DFT results

compound & space group & case & functional & remark & result \\
\hline
rock-salt MgO & - & point defect Sb_{Mg}, charge +3, defect conc. 1E20 cm-3, w/o free-carrier scattering & HSE06 (partly with r²SCAN force constants) + T-matrix and Boltzmann transport & the same calculation in r2SCAN missed its lab check on dopants that give free carriers; the defect's scattering is probably a little low & lattice thermal conductivity (LTC) at T = 200 K 51.3 W/mK; lattice thermal conductivity (LTC) at T = 400 K 29.0 W/mK; lattice thermal conductivity (LTC) at T = 600 K 19.8 W/mK \\
Mo(NMe2)4 adsorbed on hydroxylated monoclinic HfO2(-111), with 2.3 terminal OH and 2.3 bridging OH per nm² & - & intact molecule, surface coverage 0.76 nm^-2 & r²SCAN+rVV10 & not fully relaxed & E_def,surf 1.41 eV; adsorbate distortion energy 2.63 eV; adsorbate-surface interaction energy relative to the deformed fragments -5.94 eV; non-local dispersion part of the adsorption energy -1.16 eV \\
the gas-phase reaction TaCl5(NHMe2) → TaCl5 + HNMe2 & - & - & a collision-limit estimate on PBE0-D3(BJ) & not checked against measurements & log10(k∞,max/s⁻¹) at 200 °C 5.5; log10(k∞,max/s⁻¹) at 300 °C 7.7; log10(k∞,max/s⁻¹) at 400 °C 9.3 \\
breaking of the Si–N bond by two molecules of aqueous HF in a Si(NHSiH3)2(OH)-NHSiH3 cluster representing silicon nitride & - & 3 more waters included explicitly, 1 mol dm⁻³ etchant with its components already associated, proceeds associatively & r²SCAN-D4/SMD//B3LYP-D4 & this method missed its lab check; the change with temperature is unreliable; ωB97M-V's Si-N barriers are far below those from measured etch rates & decadic logarithm of the Eyring–Polanyi rate per bond in s⁻¹ at 80 °C with the pre-formed etchant complex at 1 mol dm⁻³ 5.3 \\
coherently strained V on Cu(111) & - & - & rev-vdW-DF2 & the same calculation in r2SCAN+rVV10 missed its lab check on wetting & energy change per atom on transferring metal from its unstrained bulk to monolayer 1 (negative when it wets) 0.80 eV; energy per atom to add ML 2, referenced to strain-free bulk metal 0.02 eV; energy per atom to add ML 3, referenced to strain-free bulk metal 0.15 eV; energy per unit area to cover the bare substrate with one monolayer taken from the bulk metal 2.28 J m⁻²; burial energy per atom of the first monolayer, below the substrate's top layer -0.39 eV \\
low-density SiO2 glass & - & one CH4 molecule, single-cell bottleneck in a ring containing 10 silicon and 10 oxygen atoms, center-to-nearest-atom distance 2.07 Å in the pristine glass, closest approach 2.31 Å between H and O & r²SCAN+rVV10 & the glass is a bond-switching model & hop length 4.1 angstrom; maximum net displacement of a glass atom in the jump over the barrier 1.3 angstrom; Em of that single hop from its higher-energy site (coarser settings) 0.52 eV; migration energy Em for that individual jump from its deeper side, computed with coarser settings 0.69 eV \\
otherwise H-terminated Si(110) & - & band of the Si-Si stretch of SiH3 bonded to Si (mixed with the motion of the slab's own bonds; Si-Si stretch of SiH2 bonded to two Si; one mode per cell) at the reacting site after the step Si2H6(g) → Si2H5* + H* (at two bonded surface atoms (bare Si and bare Si)), lateral cell size 1.3 nm² & GGA-PBEsol & not checked against measurements; the product may have lower forms; less sure, as it couples to atoms that were held; rough, from few k-points & infrared intensity per cell, sum of the two in-plane polarizations 6.6 km/mol \\
amorphous form of InGaZnO4 & - & O atom (bonded to 2 Ga and 1 Zn at 1.84 to 1.93 Å), undefected host, quenched structure no. 4 & r²SCAN & such values missed their lab check; a learned potential made the glass & oxygen-17 quadrupolar coupling C_Q 3.70 MHz; quadrupole asymmetry parameter η 0.29 \\
W & Im-3m & ⟨100⟩ edge dislocation, Burgers vector ⟨100⟩, line along ⟨011⟩, glide plane (011), dipole array with cores 20 Å apart & GGA-PBEsol & not checked against measurements & lowest Voronoi volume change per atom with respect to the bulk, dislocation core -5.7 %; most positive relative deviation of a core atom's Voronoi cell volume from its bulk value 24.5 % \\
gaseous RuCpMe(CO)2 & - & name: dicarbonyl(cyclopentadienyl)(methyl)ruthenium & ωB97M-V//ωB97X-D3(BJ) & - & C 2p character of the added electron's orbital in the geometry-optimised anion 44 %; Ru 4d character of the added electron's orbital in the geometry-optimised anion 26 %; O 2p character of the added electron's orbital in the geometry-optimised anion 15 %; C 2s character of the added electron's orbital in the geometry-optimised anion 9 %; proportion of the added electron's orbital lying outside the occupied shells of the free atoms at the optimized anion geometry 5 %; root-mean-square radius of the excess electron's orbital at the optimized anion geometry 2.1 angstrom \\
CH3N(C)CH2CH2N(CH3)CH3(a) → CH3N(C)CH2CH2N(CH2)CH3(a) + H(a) on NiAl(110)-Al/Ni & - & - & harmonic transition-state theory on optB88-vdW//rev-vdW-DF2 & the same calculation in rev-vdW-DF2 missed its lab check on barriers & lg(k_fwd/s⁻¹) at 200 °C -2.1; lg(k_fwd/s⁻¹) at 300 °C 0.5; lg(k_fwd/s⁻¹) at 400 °C 2.3; base-10 logarithm of the per-site reverse rate constant in s⁻¹ at 300 °C and unit coverages 5.0 \\
(100) HfF4 with one additional HfF4 unit & - & reaction Hf(acac)4* → Hf(acac)4(g) at the added Hf atom (originally bonded to 6 F), lateral cell area of 1.52 nm² & RPBE//r²SCAN+rVV10 & not checked against measurements; a state may be metastable; crowded by its periodic images & E_des(etch product) -0.62 eV \\
(100)-oriented HfF4 surface & - & ligand transfer F* + BBr3 → Br* + BFBr2, which hands Br to a top Hf atom (originally bonded to 6 F), lateral cell area of 1.52 nm² & r²SCAN+rVV10 & - & ΔZPE of activation from the adsorbed state -0.04 eV; ΔZPE of the transition state relative to the separated reactants 0.00 eV; ZPE correction to the adsorption energy before reaction 0.04 eV; ZPE correction to the reaction energy (separated reactants → separated products) 0.02 eV \\
cyclic CCHCHCHCH adsorbed on Al-terminated RuAl(100) & - & - & rev-vdW-DF2 & this method missed its lab check & formation energy relative to CH4(g) and H2(g) 5.32 eV \\
reaction Ti(N(CH3)2)Cp(NH)* → TiCp(NH)* + N(CH3)2* on N/Ti-terminated TiN(100) & - & - & harmonic transition-state theory on RPBE//rev-vdW-DF2 & - & lg(k_fwd/s⁻¹) at 200 °C -3.8; lg(k_fwd/s⁻¹) at 300 °C -0.8; lg(k_fwd/s⁻¹) at 400 °C 1.4; base-10 logarithm of the per-site reverse rate constant in s⁻¹ at 300 °C and unit coverages 3.9 \\
CaNi2As2 & I4/mmm, no. 139 & r2SCAN lattice parameters and atomic positions & r²SCAN + spin-orbit coupling & - & resistivity–mean free path product for transport along a, constant-λ approximation 14.6 ×10⁻¹⁶ Ω m²; ρ₀λ product along c (constant mean free path approximation) 9.47 ×10⁻¹⁶ Ω m²; ρλ product (constant mean free path, from the direction-averaged conductivity) 12.3 ×10⁻¹⁶ Ω m² \\
hydrolysis of the Si–N bond in the silicon nitride cluster model Si(NH2)2F-N(SiH3)2 by water in aqueous solution & - & +3 explicit H2O, pure H2O, associative & ωB97M-V/C-PCM//B3LYP-D4 & this method missed its lab check & Gibbs energy of the fourth transition state relative to the separated reactants (Si-O forms and H transfer, 25 °C) 42.7 kJ/mol; Gibbs free energy of the fourth intermediate (adduct) relative to the separated reactants at 25 °C -38.2 kJ mol⁻¹; Gibbs energy change from the separated reactants to the fifth intermediate (adduct) at 25 °C 31.8 kJ mol⁻¹; Gibbs energy of the sixth transition state relative to the separated reactants (H transfer, 25 °C) 35.1 kJ/mol; relative free energy ΔG of the adduct intermediate Int6 at 25 °C with the separated reactants taken as zero 26.8 kJ mol⁻¹; Gibbs free energy of the product complex relative to the separated reactants at 25 °C -38.2 kJ mol⁻¹ \\
Be-doped rock-salt MgO (2 Be replacing Mg in 16 formula units) & - & one quasi-random atomic arrangement, (111) film strained +1% along both in-plane directions, symmetry P1, pseudo-cubic axes a, b, c from shortest to longest & DFT-LDA & the same calculation in r2SCAN+rVV10 missed its lab check; r2SCAN+rVV10 missed a lab check of how strain shifts anatase's soft mode & soft TO mode frequency for E ∥ a 398 cm⁻¹; soft-mode frequency along the b axis 445 cm⁻¹; frequency of the soft mode polarized along c 395 cm⁻¹; fractional soft-mode contribution to ε_ion along a 0.10; soft-mode dielectric strength normalised to the sum over all polar phonons (E ∥ b) 0.23; soft-mode dielectric strength normalised to the sum over all polar phonons (E ∥ c) 0.29 \\
reaction CH* → C* + H* on Ni-terminated δ-Ni2Si(100) (axes b < a < c) & - & - & RPBE//rev-vdW-DF2 & not checked against measurements & reaction energy for separately adsorbed reactants and products 0.64 eV \\
H_i near the a-Al2O3/a-In3GaZn2O8 interface & - & host a-In3GaZn2O8, depth from interface 1: 2.8 Å, bonded neighbors: 1 O at q = +1, 1 In and 1 Zn at q = -1 & HSE & one site in one model; this method missed its lab check & a_iso (1H, atom with the most spin, q = 0) 1098.6 MHz \\
clean Co(0001) & - & reaction MoCl5 → MoCl4* + Cl* at a full inhibitor layer of (dimethylamino)trimethylsilane (bound by SiMe3(NMe2) → SiC5H14N* + ½ H2; 2.0 per nm²), supercell area 1.47 nm², p_gas = 10 Pa & transition-state theory on r²SCAN+rVV10 & not checked against measurements; an unconfirmed saddle; the inhibitors move aside, over an unknown barrier; with estimated vibrations & Arrhenius activation energy referenced to the adsorbed state at 400 °C 0.42 eV; log10 of the forward prefactor in s⁻¹ at 400 °C, with the adsorbed state as the initial state 13.2; log k (base 10, k in s⁻¹) for the surface reaction from the adsorbed state at 400 °C 10.1; log kb (base 10, backward reaction, s⁻¹) at 400 °C 12.7; log10 of the gross forward rate per site in s⁻¹ at 400 °C, not corrected for the reverse reaction 4.1 \\
α-Al2O3 & R-3c & N on O's site next to interstitial H, charge -1, spin 1/2, about C1 symmetry, nucleus: O with 4 Al at 1.87 to 1.99 Å and 1 H at 2.04 Å, 2.04 Å from the atom with the most spin & r²SCAN on HSE06 geometries & this charge is never the stable one & ¹⁷O CQ 2.17 MHz; spin density integrated over the atom's Voronoi cell 0.052 electrons \\
reaction Ru(Cp)* + H* → Ru* + CpH* on Ru/Si-terminated CsCl-type RuSi(110) & - & - & harmonic transition-state theory on rev-vdW-DF2 & this method missed its lab check on barriers; the saddle is only one stage's, and another may be higher; DFT didn't follow the whole path & lg(kf/s⁻¹) at 200 °C, site-normalised, unit coverages -18.5; lg(kf/s⁻¹) at 300 °C, site-normalised, unit coverages -13.1; lg(kf/s⁻¹) at 400 °C, site-normalised, unit coverages -9.4; base-10 logarithm of the per-site reverse rate constant in s⁻¹ at 300 °C and unit coverages 0.7 \\
free pair of neutral cobalt and tantalum atoms & - & lowest-energy state found, with respect to the isolated atoms & scalar-relativistic r²SCAN & not checked against measurements; r2SCAN's free Co atom has a configuration that isn't the lowest in CCSD(T); lacks spin-orbit coupling, which matters here & interaction potential at an internuclear distance of 1.6 Å 0.647 eV; interaction potential at an internuclear distance of 1.8 Å -2.267 eV; interaction potential at an internuclear distance of 2 Å -2.749 eV \\